{"formula": "gaseous InMe(hfac)", "case": "name: (hexafluoroacetylacetonato)(methyl)indium", "xc": "ωB97M-V//ωB97X-D3(BJ)", "energy change on structural relaxation of the cation after vertical ionization [eV]": -1.26, "negative-ion energy change on relaxing from the neutral's geometry [eV]": -0.61}
{"formula": "O_i defect in amorphous In-Ga-Zn oxide, cation ratio In:Ga:Zn = 1:1:2", "case": "at a site where it rests at charge 0 as a peroxide ion, with O bonded to Ga at 1.90 Å, In at 2.47 Å, and O bonded to Ga at 1.89 Å, Zn at 2.03 Å", "xc": "DFT-HSE06", "remark": "a learned potential made the glass; not checked against measurements, and a related check on crystals missed; a single hole may be bound too weakly; one site in one model; includes a lasting rearrangement of the glass; a lower form of another sort isn't counted", "correlation energy U [eV]": -1.75}
{"formula": "clean NiSi(010) (Pnma setting, b the shortest axis)", "case": "C atom (in CH2F; bonded to 2 H and F, and to Si of the surface) of reacted CH2F2 (split into CH2F (on Si) and F (on Si)), coverage 0.89 per nm²", "xc": "PBEsol ΔSCF on r²SCAN+rVV10 geometries", "remark": "not checked against measurements; the thin slab distorts; the surface is metastable, as it has a lower form; other products may be lower", "C 1s core-level shift relative to C bonded to 2 H and 2 F in gas-phase CH₂F₂ after adding the work function of the adsorbate-free surface [eV]": -6.01}
{"formula": "bulk SrF2", "sg": "Fm-3m", "case": "etch reaction SrF2(s) + 2 H2(g) → SrH2(g) + 2 HF(g)", "xc": "r²SCAN+rVV10", "net reaction energy per atom removed [eV]": 9.30}
{"formula": "orthorhombic HfO₂ (space group Pbca, antipolar)", "case": "clamped to the polar phase's (001) plane at +3% biaxial strain, in its own lowest orientation", "xc": "DFT (LDA)", "remark": "not checked against measurements", "total energy difference with respect to the Pca2_1 ferroelectric film [meV per formula unit]": -33.8}
{"formula": "AsTiZr", "sg": "I4/mmm, tetragonal", "case": "r2SCAN structure", "xc": "PBEsol + Boltzmann transport with a constant mean free path", "remark": "not checked against measurements", "transverse Lorentz-force magnetoresistance Δρ/ρ (mean over three axes, B × MFP = 100 T nm) [%]": 3.0, "transverse Lorentz-force magnetoresistance Δρ/ρ (mean over three axes, B × MFP = 1000 T nm) [%]": 70, "orbital contribution to the longitudinal magnetoresistance at Bλ = 100 T nm, averaged over x, y and z [%]": 1.4, "orbital contribution to the longitudinal magnetoresistance at Bλ = 1000 T nm, averaged over x, y and z [%]": 26}
{"formula": "In in place of one Si atom in the top plane of the Si-terminated IrSi(011) surface", "case": "axes b < a < c", "xc": "r²SCAN+rVV10 on rescaled rev-vdW-DF2 geometries", "remark": "the same calculation in rev-vdW-DF2 missed its lab check on pure metals", "substitution energy of In for Si (In referenced to gas-phase InH₃ minus 3/2 H₂, Si to solid Si) [eV]": -1.42}
{"formula": "the gas-phase reaction Co(CO)2(NO)(py) → Co(CO)2(NO) + pyridine", "case": "py: pyridine", "xc": "ωB97M(2)//PBE0-D3(BJ)", "remark": "this method missed its lab check", "DH_298 (bond dissociation enthalpy) [kJ/mol]": 144.7}